Calculated properties

AlScZn₂ (space group Cmcm) by r²SCAN -> quadrupole coupling size (Zn) 9.92 MHz, highest NQR line (Zn) 2.78 MHz, field gradient Vzz (Al) 2.20 ×10²¹ V/m², field gradient's asymmetry (Al) 0.05, quadrupole coupling size (Al) 7.79 MHz, highest NQR line (Al) 2.34 MHz
Au₆Bi₂Sr (space group Immm) by r²SCAN -> quadrupole coupling size (Bi) 400 MHz, highest NQR line (Bi) 63.5 MHz
GdScZn4 (space group P6/mmm) by r²SCAN -> quadrupole coupling size (Sc) 6.67 MHz, highest NQR line (Sc) 1.43 MHz, field gradient Vzz (Zn) 6.27 ×10²¹ V/m², field gradient's asymmetry (Zn) 0.00, quadrupole coupling size (Zn) 18.5 MHz, highest NQR line (Zn) 5.55 MHz
CaCrMgNaO₁₂Si₄ (space group C2) by r2SCAN+U -> quadrupole coupling size (Ca) 4.65 MHz, highest NQR line (Ca) 0.968 MHz, field gradient Vzz (Mg) 0.63 ×10²¹ V/m², field gradient's asymmetry (Mg) 0.20, quadrupole coupling size (Mg) 3.04 MHz, highest NQR line (Mg) 0.905 MHz
Au₁₁LaZn (space group C2/m) by r²SCAN -> quadrupole coupling size (Zn) 14.7 MHz, highest NQR line (Zn) 4.18 MHz
AsNThZn (space group R3̄m) by r²SCAN -> quadrupole coupling size (Zn) 7.88 MHz, highest NQR line (Zn) 2.36 MHz, field gradient Vzz (As) 1.12 ×10²¹ V/m², field gradient's asymmetry (As) 0.00, quadrupole coupling size (As) 8.46 MHz, highest NQR line (As) 4.23 MHz
ScZr4Cu (space group P4/mmm) by r²SCAN -> quadrupole coupling size (Cu) 16.1 MHz, highest NQR line (Cu) 8.06 MHz
Ni₂TaZn (space group P4/mmm) by r²SCAN -> quadrupole coupling size (Ni) 4.13 MHz, highest NQR line (Ni) 2.06 MHz, field gradient Vzz (Zn) 0.05 ×10²¹ V/m², field gradient's asymmetry (Zn) 0.00, quadrupole coupling size (Zn) 0.144 MHz, highest NQR line (Zn) 0.043 MHz
O₅PdSrV (space group P1̄) by r²SCAN -> quadrupole coupling size (V) 3.15 MHz, highest NQR line (V) 0.620 MHz
AsGeLa₄S₂ (space group P2/m) by r2SCAN+rVV10 -> quadrupole coupling size (As) 13.4 MHz, highest NQR line (As) 6.97 MHz
Br₄Cl₂IrK₂ (space group C2/m) by r2SCAN+rVV10 -> quadrupole coupling size (Cl) 39.7 MHz, highest NQR line (Cl) 20.2 MHz
Co2V2O5(SeO3)2 (space group P21/m) by r2SCAN+U -> quadrupole coupling size (V) 4.72 MHz, highest NQR line (V) 0.905 MHz